Calculations on the reaction Rh(CH2CHCHCH2)(Cp)* + O* → Rh(CH2CHCHCH2)* + cyclo[CH(O)CHCHCHCH]* on Rh(111) with harmonic transition-state theory on r²SCAN+rVV10//rev-vdW-DF2 (remark: the same calculation in rev-vdW-DF2 missed its lab check on barriers; an adsorbate's ring lies on the surface, and has nearly left its metal; a lower path, on which other bonds change too, may exist; only an estimate, as no saddle converged; the slab's lower magnetic state isn't used) yield a log10 of the forward rate constant in s⁻¹ (200 °C, per site at unit coverages) of -4.6, a log10 of the forward rate constant in s⁻¹ (300 °C, per site at unit coverages) of -1.6 and a log10 of the forward rate constant in s⁻¹ (400 °C, per site at unit coverages) of 0.5.